Calculated properties

Compound	Method	Remark	Result
lone Ru adatom on a single pseudomorphic Ru layer supported on W(110)	r²SCAN+rVV10	not checked against measurements; a lower route may have been missed; it may sink or react before it hops; probably depends on the cell's size; the slab's magnetism may be an artefact; the clean slab's structure differs between functionals; the added element's arrangement is assumed	adatom migration barrier for hopping in the most favorable direction 0.568 eV
one adsorbed antimony atom on a dimerized Si(100)-(2×1) surface whose dimer atoms each carry a single hydrogen atom	r²SCAN+rVV10	this method missed its lab check on barriers; the search for paths was incomplete; a lower route may have been missed	adatom migration barrier for hopping in the most favorable direction 1.964 eV; adatom migration barrier for hopping in the second most favorable direction 1.993 eV
Co monomer on Cu(100) with a quarter of the first-layer atoms replaced by Pd	PBEsol	not checked against measurements; the added element's arrangement is assumed	adatom migration barrier for hopping in the most favorable direction 0.764 eV; adatom–substrate atom exchange barrier 0.761 eV
a single W adatom on Ti(0001) under 1.5% of biaxial tension	r²SCAN+rVV10	not checked against measurements; functionals disagree on its spin	adatom migration barrier for hopping in the most favorable direction 0.120 eV; adatom–substrate atom exchange barrier 0.837 eV
one Al adatom on the Au(111) surface biaxially compressed by 1.5%	r²SCAN+rVV10	not checked against measurements	adatom migration barrier for hopping in the most favorable direction 0.109 eV; adatom–substrate atom exchange barrier 0.252 eV
lone W ad-atom on Mo(211)	r²SCAN+rVV10	this method missed its lab check on barriers; the adatom is metastable, as it's lower once it enters or rearranges the surface; the slab's magnetism may be an artefact	adatom migration barrier for hopping in the most favorable direction 0.651 eV; adatom migration barrier for hopping in the second most favorable direction 2.727 eV
lone F adatom on an octahedrally coordinated (1T) PtSe2 monolayer	r²SCAN+rVV10	this method missed its lab check on barriers; may depend on the cell and k-mesh	adatom migration barrier for hopping in the most favorable direction 0.379 eV
lone F ad-atom on Ag(110)	RPBE	the same calculation in r2SCAN+rVV10 missed its lab check on barriers	adatom migration barrier for hopping in the most favorable direction 0.136 eV
single Al adatom on bare CoSi2(111), ending in a Si-Co-Si trilayer	RPBE	the same calculation in r2SCAN+rVV10 missed its lab check on barriers	adatom migration barrier for hopping in the most favorable direction 0.994 eV
adsorbed Al monomer on Ta(110) stretched biaxially by 1.5%	PBEsol	not checked against measurements	adatom migration barrier for hopping in the most favorable direction 0.455 eV
V/Ir(111) (single adatom)	RPBE	the same calculation in r2SCAN+rVV10 missed its lab check on barriers	adatom migration barrier for hopping in the most favorable direction 0.491 eV
isolated Cu atom on Pt(111) precovered with 1/4 monolayer of N	r²SCAN+rVV10	not checked against measurements; the program warned about an electronic state; the added element's arrangement is assumed	adatom migration barrier for hopping in the most favorable direction 0.322 eV